As₅P₃ [P1], P1 configuration, 42% heteroatomic pairs by SOGGA (remark: doubtful: it includes the strain energy of another functional's geometry) → energy relative to the P1 order with 75% unlike pairs -12.74 meV/atom